DFT results

With SevenNet-l3i5+D3(BJ) (machine-learned potential), we obtain for Nb2O5 (space group Pbam) a relative total energy (I4/mmm phase taken as zero) of -71.39 meV/atom.